With r2SCAN-L, we obtain for hexagonal FeGa2Si (space group P63/mmc, No. 194) a formation energy of 0.0 eV/atom.

With MACE-MPA-0 (machine-learned potential), we obtain for BaSc2S2Se2 (space group Cccm) a formation energy of -1.8 eV/atom.

With optB86b-vdW, we obtain for orthorhombic Hf2Pd3Pt3 (space group Fmmm, No. 69) an average volume per atom of 16 Å3/atom.

With DFT-HSE06, we obtain for KNa2P (space group Pmmn) a computed electronic band gap of 0.9 eV.

With DFT-r2SCAN, we obtain for rhombohedral Ge3Sn3C2 (space group R3m, No. 160) a density ρ of 6.123 g/cm^3, a mean nearest-neighbour (NN) spacing of 2.248 Å, a lattice parameter along the a axis of 3.448 Å, a unit-cell parameter c of 47.25 Å and an average distance from the Sn site to its 4 nearest neighbors of 2.980 Å.

With DFT-HSE06, we obtain for tetragonal Cu2ZnCl4 (space group P-42m, No. 111) a conduction-band effective mass of 0.37 m₀.

With DFT-r2SCAN, we obtain for trigonal ScSnIO6 (space group P312, No. 149) (biaxially strained by +2.4% in the (0001) plane) (remark: without LO-TO splitting) a highest Γ-point phonon frequency of 633 1/cm.

Calculations on orthorhombic ScZnRhO4 (space group Imma, No. 74) (biaxially strained by -0.75% in the (100) plane) with DFT-PBEsol (remark: doubtful) yield a static dielectric constant ε0 of 16.

With PET-OMat-S (machine-learned potential), we obtain for orthorhombic BaCa3Sn2Bi2 (space group Fmmm, No. 69) an average volume per atom of 32 Å3/atom.

Calculations on tetragonal In2Al2SbAs3 (space group P-4m2, No. 115) (uniaxial strain ε = -0.75% along [001]) with DFT (LDA) yield an average volume per atom of 26 Å3/atom.

Calculations on LiBaSb (space group P-6m2) with PET-MAD-S 1.6 (machine-learned potential) yield a lowest zone-center optical phonon frequency (negative if imaginary) of 79.39 1/cm.

Calculations on Ni2Sn3 (space group P-3m1) with DFT-HSE06 yield an average volume per atom of 19 Å3/atom.

With DFT-r2SCAN, we obtain for orthorhombic WNi2 (space group Cmcm, No. 63) (remark: without LO-TO splitting) a highest Γ-point phonon frequency of 275 1/cm.

With PET-OMat-S (machine-learned potential), we obtain for orthorhombic TaCrMn (space group Imma, No. 74) a bulk modulus B0 of 222 GPa.

Calculations on orthorhombic Pb3GeSn2S2Se4 (space group Amm2, No. 38) with HLE17 yield a reciprocal of the direction-averaged inverse hole effective mass of 0.283 m₀.

With MS1, we obtain for YInOSe2 (space group P4/nmm) (remark: doubtful) a reciprocal of the direction-averaged inverse hole effective mass of 0.571 m₀.